Computed values

## N-substituted o-ZrO2 (Pca2₁, polar) with N on 3.12% of anion sites and compensating vacancies on 1.56% of O sites, (111) film, +2% biaxial strain, Zr32O61N2 supercell, uniform switching with polar and spacer layers exchanging roles
HSE06 on r2SCAN+rVV10 geometries results
calculated band-gap energy (at the transition state): 4.3 eV

## amorphous Ga-Zn-O with Ga:Zn = 1:5, O vacancy holding one H (charge 0; as H on metal; the missing O was bonded to 5 Zn; nearest metals Zn at 2.0 Å, Zn at 2.2 Å, Zn at 2.2 Å, Zn at 2.4 Å and Zn at 2.5 Å)
LAK on r2SCAN geometries results
remark: not checked against measurements; a learned potential made the glass; it may ionize in a larger cell; this form is never the stable one in HSE06
rms width of the whole ESR spectrum from In, Ga and H hyperfine coupling: 2.4 mT
rms EPR linewidth ΔB_rms (whole pattern, In, Ga and H hyperfine structure, top-contributing nucleus left out): 1.9 mT
PR_spin (fraction of cell, ≈150 atoms): 0.065

## ScI3* dissociation to ScI2* and I* on the Al/Sc-terminated Al3Sc(111) surface at a preadsorbed Al coverage of 16.4 nm⁻², slab cell with a surface area of 1.16 nm²
harmonic transition-state theory on rev-vdW-DF2 results
remark: this method missed its lab check on clean surfaces' barriers; the barrier may be too high, as the path starts above the reactants' lowest state; the saddle has no imaginary mode on a rigid slab; the surface itself rearranges; the saddle is mainly another motion than the bond's breaking; may be too fast, as any rise to the separated fragments isn't counted
reactive sticking coefficient at 300 °C (log10): 0.0

## amorphous In-Zn-O with In:Zn = 5:1, O atom (bonded to 3 In; 3.69 Å from the defect) at an O vacancy with one H 2.1 Å away (charge -1; as H on metal; the missing O was bonded to 3 In; the metals nearest to the vacant site are In at 1.7 Å, In at 1.8 Å, In at 2.2 Å, In at 3.6 Å and In at 3.9 Å)
HSE06 on r2SCAN geometries results
remark: such values missed their lab check; a learned potential made the glass; the structure isn't a minimum in HSE06; metals trap two of the electrons, and in HSE06 such forms are almost never as stable as charge +1
C_Q(¹⁷O): 5.92 MHz

## shorted capacitor with O-ended RuO2(100) electrodes on both sides of monoclinic (P21/c) Hf0.5Zr0.5O2 (001), 8 cation planes thick, ordered alloy, clamped to the polar phase's lattice, twofold axis a along the polar phase's long axis, rutile RuO2 strained to fit the film, abrupt single-domain model
HSE06 band edges on the r2SCAN+rVV10 line-up results
remark: this method missed its lab check
Schottky barrier for electrons, averaged over the two electrodes: 3.19 eV
hole barrier height averaged over both interfaces: 2.27 eV

## hexagonal TiB2 (titanium diboride) (space group P6/mmm), AlB2 structure, under uniaxial tensile stress along [2-1-10]
r²SCAN results
remark: past the first instability in r2SCAN
length of the most stretched B–B bond at 20% tensile strain: 2.012 Å
length of the most stretched B–B bond at 22.5% tensile strain: 2.047 Å
length of the most stretched B–B bond at 25% tensile strain: 2.081 Å
length of the most stretched B–B bond at 27.5% tensile strain: 2.117 Å
length of the most stretched B–B bond at 30% tensile strain: 2.151 Å
length of the most stretched B–B bond at 32.5% tensile strain: 2.184 Å

## aqueous cleavage of the Si-H bond of Si(CH3)3-H (a cluster model of hydrogen-rich SiC or SiCO) by F⁻, explicit solvation by 3 further H2O, 1 mol dm⁻³ etchant, by an associative mechanism
LC-ωPBE-D3(BJ)/SMD//B3LYP-D4 results
remark: this method missed its lab check
Gibbs free energy of association of the separated reactants into the reactant complex at 25 °C: 27.4 kJ mol⁻¹
Gibbs free energy of the first transition state (Si-F bond formation) relative to the separated reactants at 25 °C: 112.2 kJ mol⁻¹
Gibbs free energy at 25 °C of adduct intermediate Int1 referenced to the infinitely separated reactants: 108.3 kJ mol⁻¹
ΔG‡(TS2) with respect to the separated reactants for Si–H bond scission at 25 °C: 115.6 kJ mol⁻¹
ΔG of the second intermediate vs. separated reactants (bond broken, new group bound to the center, 25 °C): 87.8 kJ mol⁻¹
Gibbs free energy of TS3 (H transfer) relative to the separated reactants at 25 °C: 103.2 kJ mol⁻¹

## bare, unpassivated (0001) surface of the α polymorph of Al2O3, F atom (bonded to C, and to Al of the surface) of intact adsorbed CH3F, surface coverage 0.73 nm⁻²
r2SCAN ΔSCF on r2SCAN+rVV10 geometries results
remark: not checked against measurements
initial-state contribution to the fluorine 1s chemical shift from fluorine bonded to carbon in CH3F vapour: 2.69 eV

## α-cristobalite SiO2(101) with 4.9 single silanols per nm², Cl atom (in Cl3HOV; bonded to V; one of 2 alike) of the adsorbed product of the step O-H* + VOCl3 → O-VCl3(OH)*, coverage 0.61 per nm²
r2SCAN ΔSCF on r2SCAN+rVV10 geometries results
remark: its lab check passed, but had no case like this; the product may have lower forms
BE(Cl 2p3/2) relative to E_vac of the surface prior to adsorption (single-line experimental calibration): 204.54 eV

## ZnInGaO4 (space group R3m), Sr on Zn's site, ordered model, neutral, 1e20 defects/cm³, averaged over directions
HSE06 (partly with r2SCAN force constants) + T-matrix and Boltzmann transport results
remark: the same calculation in r2SCAN missed its lab check; the real, disordered material conducts heat much less well
lattice thermal conductivity κL at 300 K in the mass-only approximation for defect scattering: 24.0 W/m·K
lattice thermal conductivity at 300 K with defect scattering from force-constant changes only: 17.6 W/m·K

## surface Si vacancy on Si-terminated MoSi2(112) (C11b phase), as-cleaved surface cell kept, top atoms shifted to the lowest minimum found
r²SCAN results
remark: this method missed its lab check on pure metals' adatoms; may depend on the cell's size; this form of the face wouldn't be stable in equilibrium; may not be converged with the cell's size
total activation energy of diffusion (E_form + E_mig) in the [11-1] direction, stoichiometric crystal at 300 °C: 1.94 eV
Ea of diffusion ⊥ [11-1], formation energy included, stoichiometric crystal at 300 °C: 1.14 eV

## bare anatase TiO2(101), reacted SiHCl3 (split into Cl2HSi (on O and Ti) and Cl (on Ti)), coverage 0.86 per nm²
r2SCAN on r2SCAN+rVV10 geometries results
remark: other products may be lower
ΔVL on adsorption with respect to the adsorbate-free substrate: 0.11 eV

## Si(110) with a monolayer of H (one on each outermost Si atom), etch step (*Si)(*SiH)2Si• + CH2F2(g) → (*Si)(*SiH)2SiF + CH2F(g) (the dangling bond taking F from CH2F2), A_cell = 1.25 nm²
r2SCAN+rVV10 results
Δμz per cell (TS − initial surface, z pointing out of the surface): 0.24 e Å
Hirshfeld charge on the reacting Si atom at the transition state: 0.08 e
Hirshfeld charge on the reacting C atom at the transition state: 0.12 e
Hirshfeld charge on the reacting F atom at the transition state: -0.14 e
dipole moment change Δμz per cell (z pointing out of the surface, after minus before the step, any volatile product removed): -0.09 e Å

## formation of cyclo[CCHCHCHCH]* and H* from a chemisorbed Cp ligand on Cu(111)
RPBE//rev-vdW-DF2 results
remark: not checked against measurements
ΔE_rxn (species adsorbed separately): 1.20 eV

## reaction AlH(CH3)2* → Al(CH3)2* + H* on Al-terminated θ-CuAl2(001) precovered with 2.2 Me-amd per nm², 1.83 nm² cell, Me-amd: N,N'-dimethylacetamidinate
optB88-vdW//rev-vdW-DF2 results
remark: this method puts whole depositions too far uphill; the layer has a lower arrangement that the search missed
ΔE_rxn (species adsorbed separately): 0.41 eV

## Ru(0001) with hcp-site O at one-quarter-monolayer coverage in a (2×2) arrangement, band of the W-F stretch of F bonded to W (one mode per cell) at the reacting site after the step WF6 → WF5* + F*, 1.0 nm² per periodic cell
PBEsol results
remark: such values missed their lab check in r2SCAN+rVV10; the product may have lower forms
band position (harmonic approximation): 650 1/cm

## wurtzite GaN (space group P63mc), Be on Ga's site next to Sc on Ga's site, charge 0, Cs symmetry, local vibrational mode: the 2nd highest of 5
r²SCAN results
fraction of the mode's kinetic energy localized on the defect's Be atom: 0.52
modal KE fraction (N neighbour, 1.71 Å from defect Be): 0.13
modal KE fraction (N neighbour, 1.70 Å from defect Be): 0.13
modal KE fraction (N neighbour, 1.67 Å from defect Be): 0.04
angle between the c axis and the displacement of the defect Be atom: 84 degrees

## amorphous In-Zn-O with In:Zn = 1:2, O atom (bonded to 2 In and 2 Zn; 3.92 Å from the defect) at an O vacancy holding two H (charge +2; as one H on metal and a hydroxyl; the missing O was bonded to 2 In and 2 Zn; nearest metals Zn at 1.9 Å, In at 2.4 Å, Zn at 2.7 Å, In at 2.7 Å and Zn at 3.1 Å)
r²SCAN results
remark: not checked against measurements; a learned potential made the glass; without the cell's charged background, about 0.2 eV higher per unit of positive charge; with the core hole its sign may differ
initial-state O 1s core-level binding energy shift relative to the O average in the defect-free film: -0.03 eV
initial-state chemical shift of the O 1s XPS binding energy from the same atom's defect-free value: -0.17 eV

## Mo (space group Im-3m), B-O pair (interstitial B and interstitial O), 108-site supercell, 2.84 Å apart, sharing 2 host neighbours, B beside 6 Mo, O beside 4 Mo
r²SCAN results
change in relaxation volume upon pair formation: 0.0 Å³
max. displacement of a matrix atom: 0.42 Å
B Bader charge: -0.99 e
minimum B-Mo distance: 2.00 Å
O Bader charge: -1.25 e
minimum O-Mo distance: 1.95 Å

## aqueous cleavage of the Si-Si bond of Si(OH)-Si at a corner of a ten-atom cage cut from silicon and capped with H, as on a (111) face (a cluster model of silicon) by water (helped by H3PO4), explicit solvation by 3 further H2O, 1 mol dm⁻³ etchant, by an associative mechanism
ωB97M-V/SMD//B3LYP-D4 results
remark: this method missed its lab check; no saddle was found, so a constrained structure stands in for it
electronic energy of TS2 (Si–Si bond cleavage) relative to separated reactants: 56.4 kJ mol⁻¹

## hydroxylated m-ZrO2(-111) slab with 4.5 bridge-bonded OH per nm² of surface, Ga atom (in C2H6Ga; bonded to 2 C, and to 2 O of the surface) of the adsorbed product of the step O-H* + GaMe3 → O-GaMe2* + CH4, surface coverage 0.75 nm⁻²
r2SCAN on r2SCAN+rVV10 geometries results
remark: the product may have lower forms
atoms-in-molecules (AIM) charge on Ga in the ground state: 1.49 e
Ga Bader charge (core-hole state, incl. hole charge): 1.81 e
gain in QTAIM electron population of the adsorbate due to the core hole (exaggerates the charge transfer): 0.30

## the gas-phase reaction AlMe2(NiPr2) → AlMe2(NHiPr) + propene
PBE0-D3(BJ) results
remark: not checked against measurements
one-step activation entropy at 298 K and 1 bar: 5 J/(mol K)

## the reaction CO* → C* + O* on Al/Cu-terminated η2-CuAl(001) (axes b < c < a)
r2SCAN+rVV10//rev-vdW-DF2 results
remark: the same calculation in rev-vdW-DF2 missed its lab check; the surface itself rearranges
forward barrier Ea,fwd, referenced to the adsorbed reactant: 1.05 eV
TS energy vs. gas-phase reactant: 0.26 eV

## amorphous Ga-Zn-O with Ga:Zn = 2:1, O atom (bonded to 1 Ga and 2 Zn; 3.71 Å from the defect) at interstitial H (charge +1; as a hydroxyl; nearest metals Ga at 2.3 Å, Zn at 2.5 Å, Zn at 2.5 Å, Ga at 2.9 Å and Ga at 3.1 Å)
r²SCAN results
remark: not checked against measurements; a learned potential made the glass; without the cell's charged background, about 0.2 eV higher per unit of positive charge; with the core hole its sign may differ
initial-state O 1s core-level binding energy shift relative to the O average in the defect-free film: -0.04 eV
initial-state chemical shift of the O 1s XPS binding energy from the same atom's defect-free value: 0.08 eV

## trigonal lithium niobate, Pt replacing Li
r²SCAN results
remark: this charge state isn't settled
shortest Pt–O separation, defect charge +6: 1.91 Å
Pt off-site displacement, q = +6: 0.21 Å

## surface step Co(CH2CHCH2)(CO)3* + H* → Co(CO)3* + CH3CHCH2* on the Co/Si-terminated CoSi(100) surface at a preadsorbed H coverage of 15.4 nm⁻², slab cell with a surface area of 1.56 nm²
harmonic transition-state theory on optB88-vdW//rev-vdW-DF2 results
remark: the same calculation in rev-vdW-DF2 missed its lab check on clean surfaces' barriers; an adsorbed state may be short-lived; the barrier may be too low, as DFT didn't follow the whole path; only an estimate, as no saddle converged; may be too fast, as any rise to the separated fragments isn't counted; further bonds break past the saddle
log10(kf/s⁻¹) at 200 °C, per site at unit coverages: 7.0
log10(kf/s⁻¹) at 300 °C, per site at unit coverages: 8.4
log10(kf/s⁻¹) at 400 °C, per site at unit coverages: 9.5

## bare Ir(111) surface, band of the antisymmetric C-H stretch of CH3 bonded to Al (2 modes per cell) at the reacting site before the step Cl* + AlMe2* → AlMe2Cl (earlier: AlMe2Cl monomer dissociates at its bond to Cl), 1.0 nm² per periodic cell
PBEsol results
mean bond distance of the stretching bonds: 1.103 Å

## amorphous In-Zn-O with In:Zn = 1:3, O atom (bonded to 3 In and 1 Zn; 3.02 Å from the defect) at interstitial H (charge -1; as H on metal; nearest metals Zn at 1.7 Å, In at 1.9 Å, Zn at 2.2 Å, In at 2.5 Å and Zn at 2.9 Å)
LAK on r2SCAN geometries results
remark: such values missed their lab check; a learned potential made the glass; usually not the lowest form at this charge
C_Q(¹⁷O): 2.75 MHz

## CuInP2S6-type monolayer of CuGaP2S6 at the transition state of uniform polarization reversal, the polar form is taken with its dipole pointing up, doped by two symmetric gates, carriers at 300 K, atoms held fixed
r2SCAN+rVV10 results
remark: not checked against measurements
electronic free energy relative to its polar form with 10×10¹³ holes per cm²: 29.11 meV per 10-atom cell
electronic free energy relative to its polar form with 3×10¹³ holes per cm²: 153.54 meV per 10-atom cell
electronic free energy relative to its polar form with 1×10¹³ holes per cm²: 195.46 meV per 10-atom cell
electronic free energy relative to its polar form with no carriers: 217.41 meV per 10-atom cell
electronic free energy relative to its polar form with 1×10¹³ electrons per cm²: 215.15 meV per 10-atom cell
electronic free energy relative to its polar form with 3×10¹³ electrons per cm²: 208.92 meV per 10-atom cell

## the gas-phase reaction Mn(Me-amd)2 + H2O → Mn(OH)(Me-amd) + HMe-amd, Me-amd: N,N'-dimethylacetamidinato
PBE0-D3(BJ) results
remark: not checked against measurements
reaction entropy at 298 K and 1 bar: 48 J/(mol K)

## amorphous In-Zn-O with In:Zn = 1:1, O atom (bonded to 2 In and 2 Zn; 3.09 Å from the defect) at an O vacancy holding two H (charge 0; as two H on metals; the missing O was bonded to 2 In and 2 Zn; nearest metals Zn at 2.0 Å, In at 2.1 Å, Zn at 2.5 Å, In at 2.7 Å and In at 3.4 Å)
r²SCAN results
remark: such values missed their lab check; a learned potential made the glass; the structure isn't a minimum in HSE06
C_Q(¹⁷O): 3.07 MHz
EFG asymmetry parameter η: 0.71

## GaP (gallium phosphide), Nb replacing Ga
r²SCAN results
net atomic charge of Nb from Bader analysis, defect charge state +2: 1.60 e
net atomic charge of Nb from Bader analysis, defect charge state +1: 1.49 e
net atomic charge of Nb from Bader analysis, defect charge state 0: 1.33 e